Simulation summary

Compound  Space group  Case  Theory  Remark  ⁸⁷Sr quadrupolar coupling constant C_Q [MHz]  Integrated spin magnetization in the atom's Voronoi volume [electrons]
tetragonal SrTiO3  I4/mcm  Os on Ti's site, charge +2, spin 1, about C1 symmetry, nucleus: Sr with 12 O at 2.66 to 2.88 Å, 3.42 Å from the atom with the most spin, mean of 2 alike  PBEsol on HSE06 geometries  some of the distortion may be the host's own  10.2  0.003